Computed values

| formula | system | theory | remark | result |
|---|---|---|---|---|
| AlN(0001), with NH2 on three in four of the top Al atoms and NH3 on the rest, after adsorbing 4.0 HCl per nm² | reaction HCl(g) → HCl(surface, split or whole), 1.00 nm² cell | r²SCAN+rVV10 | not checked against measurements; the polar slab has an unscreened field | mean reaction energy (from zero up to this coverage) -1.37 eV; mean reaction energy (from 2.0 per nm² up to this coverage) -1.17 eV |
| F-exchanged Ge(100)-(2×1):H (one H per dimer atom) with 1.6 H per nm² converted to F | reaction H(surface) + 1/2 F2(g) → F(surface) + 1/2 H2(g), 1.28 nm² cell | rev-vdW-DF2//r²SCAN+rVV10 | r2SCAN+rVV10 missed its lab check on metals | mean reaction energy (from zero up to this coverage) -3.10 eV |
| initially bare Rh(111), after adsorbing 1.3 I per nm² | reaction HI(g) → I(surface) + 1/2 H2(g), 0.75 nm² cell | RPBE//r²SCAN+rVV10 | r2SCAN+rVV10 missed its lab check; its electronic state is in doubt; r2SCAN+rVV10's magnetism here may be an artefact | mean reaction energy (from zero up to this coverage) -1.58 eV |
| initially bare monoclinic ZrO2(-111), after adsorbing 3.0 HCl per nm² | reaction HCl(g) → HCl(surface, split or whole), 1.33 nm² cell | RPBE//r²SCAN+rVV10 | not checked against measurements; a rebuilt layer, which a real surface needn't reach | mean reaction energy (from 1.5 per nm² up to this coverage) -0.95 eV |
| Br-adsorbed Ag(111) (θ = 13.9 Br/nm², initially adsorbate-free surface) | reaction Br(g) → Br(surface), 0.86 nm² cell | r²SCAN+rVV10 | this method missed its lab check; a rebuilt layer, which a real surface needn't reach | mean reaction energy (from zero up to this coverage) -2.51 eV |
| F-adsorbed GaAs(110) (θ = 13.3 F/nm², initially adsorbate-free surface) | reaction 1/2 F2(g) → F(surface), 1.35 nm² cell | RPBE//r²SCAN+rVV10 | r2SCAN+rVV10 missed its lab check on metals; a rebuilt layer, which a real surface needn't reach | mean reaction energy (from zero up to this coverage) -3.03 eV; mean reaction energy (from 11.8 per nm² up to this coverage) -2.95 eV |
| diamond(111), with one H on each top C atom, after replacing 9.1 H per nm² by F | reaction H(surface) + 1/2 F2(g) → F(surface) + 1/2 H2(g), 0.88 nm² cell | RPBE//r²SCAN+rVV10 | r2SCAN+rVV10 missed its lab check on metals | mean reaction energy (from zero up to this coverage) -1.65 eV |
| β-Si₃N₄(0001) (6.0 OH/nm², 6.0 NH/nm²) after uptake of 0.7 HCl/nm² | reaction HCl(g) → HCl(surface, split or whole), 1.50 nm² cell | RPBE//r²SCAN+rVV10 | not checked against measurements; the starting surface has a lower form | mean reaction energy (from zero up to this coverage) 0.00 eV |